## Al5GaN4P2 (space group P3m1), Al_P^0 (next to 4 Al), 36-atom supercell, elemental reference states
TM results
remark: doubtful: it includes the strain energy of another functional's geometry
energy of formation: 2.25 eV

## InAg4 (10-11) surface (space group R-3m), t_film = 5.1 Å
DFT-HSE06 results
remark: doubtful: it includes the strain energy of another functional's geometry
surface energy σ: 0.67 J m⁻²